Computed values

gaseous InF2Cl, name: chlorodifluoroindium by CCSD(T)//ωB97X-D3(BJ) (remark: not checked against measurements) => IP_vert 12.57 eV, adiabatic IP 11.77 eV, vertical EA 1.28 eV, adiabatic electron affinity (AEA) 2.42 eV, anion VDE 3.54 eV